Task: estimate the DFT-r2SCAN result for Fe2ZrGa [Fm-3m].
Answer: bulk modulus 123 GPa

Task: estimate the DFT-HSE06 result for Ba₂CaTeO₆ [Fm3̄m].
Answer: calculated band gap 5.35 eV

Q: What does r²SCAN+U give for CsCu₃Co₄Mn₂O₁₂ [C2/m]?
A: The formation energy of a 5 nm particle is -1.296 eV per atom.

Q: What does derived from the study of a defect (r²SCAN, against HSE06's band edges), and from the study of self-trapping (r²SCAN, with the carrier's self-interaction removed) give for interstitial H in Sr3Ga3Ge2TaO14 [P321]?
A: The cost of replacing a hole by a proton is -1.25 eV.

Task: estimate the DFT-r2SCAN result for Hf7Ir2N6 [R-3m].
Answer: bulk modulus 252 GPa

Q: What does DFT-r2SCAN give for the (101̄1) surface of BaNd₂Ir₂H₁₂Te [P3̄m1]?
A: The surface energy is 0.54 J/m2.

Q: What does r²SCAN+rVV10 give for MoFeSi [Pnma]?
A: The shear modulus is 102 GPa and the Young's modulus is 263 GPa.

Q: What does RPBE give for the (001) surface of Ni₂Pt₃Au₂ [I4/mmm] (slab: large)?
A: The adsorption energy of H by RPBE is 0.16 eV, the adsorption energy of CO by RPBE is -0.24 eV and the adsorption energy of H less that of CO by RPBE is 0.40 eV.

Q: What does r²SCAN+rVV10 give for NiPdTe₃ [P6₃mc]?
A: The volume is 22.0 Å³/atom.

Task: estimate the DFT-HSE06 result for Ga₇TcSi₈O₂₈ [P2].
Answer: calculated band gap 2.60 eV

Q: What does DFT-r2SCAN give for Nb₁₁RuSi₂₄ [C2]?
A: The density is 5.69 g/cm³, the energy above competing phases is 135 meV/atom, the cohesive energy is 5.65 eV/atom and the states at Fermi level is 0.38 per eV per atom.

Q: What does DFT-r2SCAN give for the (101̄1) surface of Sc₂Co₃Ga [R3̄m]?
A: The surface energy is 2.04 J/m2.